Calculated properties

Compound & Case & Functional & Remark & Result \\
\hline
β-phase Si$_{3}$N$_{4}$(0001) with surface group densities of 6.0 nm⁻² (NH$_{2}$) and 6.0 nm⁻² (NH) & reaction N-H* + VOCl3 → N-VOCl2* + HCl (first ligand exchange), 1.50 nm² cell & transition-state theory on HSE06-D3(BJ)//r2SCAN+rVV10 & r2SCAN+rVV10 missed its lab check on barriers; the products lie above the transition state & log10 of the rate constant of crossing the barrier in s⁻¹ (from the adsorbed state, 100 °C) 7.9; log10 of the rate constant of crossing the barrier in s⁻¹ (from the adsorbed state, 200 °C) 8.9; log10 of the rate constant of crossing the barrier in s⁻¹ (from the adsorbed state, 300 °C) 9.6; log10 of the rate constant of crossing the barrier in s⁻¹ (from the adsorbed state, 400 °C) 10.0 \\
a-SiO$_{2}$ with 4.1 OH/nm² & reaction O-H* + O-VCl3* → (O)2VCl2* + HCl (later ligand exchange; following O-H* + VCl4 → O-VCl3* + HCl; the grafted V is bonded to one O and one OH of the surface), 1.45 nm² cell & transition-state theory on RPBE//r2SCAN+rVV10 & r2SCAN+rVV10 missed its lab check on barriers; one patch of a glass that a learned potential made & log10 of the rate constant of crossing the barrier in s⁻¹ (100 °C) 3.4; log10 of the rate constant of crossing the barrier in s⁻¹ (200 °C) 5.4; log10 of the rate constant of crossing the barrier in s⁻¹ (300 °C) 6.6; log10 of the rate constant of crossing the barrier in s⁻¹ (400 °C) 7.5 \\